silanol-terminated SiO$_2$ (α-cristobalite, (101) face) with 4.9 single ≡Si–OH sites per nm², surface O atom (bonded to H and Si, and to Ti of the adsorbate; 0.1 Å above the adsorbate-free surface's top heavy atom; one of 2 alike) beside intact adsorbed TiF4, adsorbate coverage of 0.61 per nm² by r2SCAN+rVV10 => bond length O-H 0.96 Å, bond length O-Si 1.65 Å, bond length O-Ti (to the adsorbate) 2.33 Å